First-principles data

Formula	Space group	System	Method	Remark	Result
AlBiO3	-	film with its surfaces parallel to the (100) planes, slab thickness of about 8 Å, surface indexed in the ordered cell	DFT (r2SCAN)	-	ionization potential (IP) 5.76 eV
HfCdF6 (001)	Fm-3m, #225	8.4 Å thick	rev-vdW-DF2	doubtful: it includes the strain energy of another functional's geometry	surface energy 0.31 J/m²
SrMg2In6	Immm	-	r2SCAN+D3(BJ)	-	DOS within ~0.4 eV of EF 0.312 states/eV per atom
GaIn2TeSe2	P3m1, #156	-	PET-OMat-S+D3(BJ) (machine-learned potential)	-	B0 28 GPa
AuGaTe2	P1	Si substituting for Ga (next to 1 Au and 4 Te), 1 in 8	PET-MAD-S 1.6+D3(BJ) (machine-learned potential)	-	substitutional energy 1.21 eV
AuSr2Ge3	Fmmm, #69	Cd dopant on an Au site, 1 out of 4	hybrid DFT (HSE06)	-	substitutional energy 1.22 eV
Ti3Hf2CN4	I4mm, #107	Zr dopant on a Hf site (next to 1 C and 5 N), Zr doping level: 10%	rSCAN	-	DOS within ~0.4 eV of EF 0.362 states/eV per atom
AlNi8	I4/mmm, #139	-	PET-OMat-S (machine-learned potential)	-	arithmetic mean of the Voigt and Reuss shear moduli 87.12 GPa; E_VRH 227.7 GPa; c11 342.1 GPa; c12 85.07 GPa; c13 162.3 GPa; c33 263.6 GPa
Co2YLa	Amm2, #38	-	DFT (PBEsol)	-	DOS within ~0.4 eV of EF 1.183 states/eV per atom
AlAgSiTe4	I-4, #82	neutral Te-on-Ag antisite, 35 atoms per supercell	DFT (r2SCAN)	-	mean outward NN displacement Δr around the defect 0.248 Å; maximum host-atom displacement 0.555 Å
AlGaIn2N4	Amm2, #38	neutral vacancy on the N sublattice (next to 2 Ga and 2 In), 32-atom simulation cell, with respect to the elemental phases	BEEF-vdW	doubtful: it includes the strain energy of another functional's geometry	formation energy E_f 1.80 eV
Zn4SSe3	P-4m2	Te substituting for Se (site 2 of 2), 1 in 12	DFT (r2SCAN)	-	lattice parameter a 3.982 Å; c 11.22 Å; mean dopant–neighbour distance over the 4 closest atoms 2.582 Å; atomic volume change ΔΩ/Ω0 1.522 %
V3Ba2O9	P2_1, #4	P dopant on a vanadium site (site 1 of 3), 1 out of 6	DFT (PBEsol)	-	net spin magnetic moment per cell 2 μB; largest single-site spin moment (m_max) 0.729 μB
InCuCa	P31m, #157	neutral Cu-on-In antisite, 27-atom simulation cell, with respect to the elemental phases	DFT (LDA)	doubtful: it includes the strain energy of another functional's geometry	formation energy E_f 1.39 eV
Ni3Fe2Ca	P6/mmm, #191	neutral vacancy on the Fe sublattice, 36 atoms per supercell	DFT (r2SCAN)	-	DOS within ~0.4 eV of EF 0.528 states/eV per atom; spin polarisation in the vicinity of the Fermi level -49.18 %; net spin magnetic moment per cell 41.66 μB; largest single-site spin moment (m_max) 3.050 μB
PbS2	Pnnm	(010) surface, 10.5 Å film	mTASK	-	ionization potential (IP) 4.06 eV
MoWNb (100)	I4mm, #107	11.1 Å thick	N12	-	work function 3.77 eV
Zn4BeS3Te2	R3m, #160	-	DFT (PBEsol)	-	B0 65 GPa
IrSc2O6	P4_2/mnm, #136	Sr dopant on a Sc site, 1 out of 8	optB86b-vdW	doubtful: it includes the strain energy of another functional's geometry	substitutional energy 4.07 eV
AlMo2 (10-11)	P-3m1, #164	11.0 Å thick	DFT (PBEsol)	-	DOS within ~0.2 eV of EF 0.605 states/eV per atom
CuW4Ta5 (110)	P4/mmm, #123	6.8 Å thick	DFT (r2SCAN)	-	average distance from each atom to its closest neighbor 2.704 Å; film thickness measured between the outermost atomic centers 4.539 Å; minimum nearest-neighbour distance 2.644 Å
Al4Ni2ScCa (010)	Amm2, #38	6.0 Å thick	DFT (r2SCAN)	-	surface energy 1.62 J/m²
Ta3BaK2O9	P-3m1, #164	-	DFT (PBEsol)	-	DOS within ~0.4 eV of EF 0.144 states/eV per atom
Co5Se8 (001)	F-43m, #216	14.5 Å thick	hybrid DFT (HSE06)	-	work function 5.43 eV
AlZn8Mg3	R3m, #160	-	r2SCAN+D4	-	DOS within ~0.4 eV of EF 0.274 states/eV per atom
CoFeMn14	P4/mmm, #123	neutral vacancy on the Mn sublattice (site 4 of 5), 32-atom simulation cell, with respect to the elemental phases	DFT (PBEsol)	doubtful	formation energy E_f 2.94 eV
W2Nb	P-3m1, #164	-	r2SCAN+SOC	-	DOS within ~0.2 eV of EF 0.409 states/eV per atom
Cr5NaSe8	C2/m, #12	neutral interstitial Se, 28-atom simulation cell, with respect to the elemental phases	DFT (r2SCAN)	-	formation energy E_f 1.35 eV
Ga5Fe	I4/mcm, #140	Mn dopant on a Fe site, 1 out of 8	DFT (PBEsol)	-	substitutional energy 0.24 eV
PbSr3Te4 (110)	P4/mmm, #123	9.8 Å thick	PET-OMAD-S (machine-learned potential)	-	surface energy 0.28 J/m²
Pt9Sn2Sb	P4/mmm	Al substituting for Pt (site 2 of 4), 1 in 18	DFT (PBEsol)	-	DOS within ~0.4 eV of EF 0.489 states/eV per atom
AlGa2MgCa (100)	I-4m2, #119	8.5 Å thick	DFT (PBEsol)	doubtful	DOS within ~0.2 eV of EF 0.411 states/eV per atom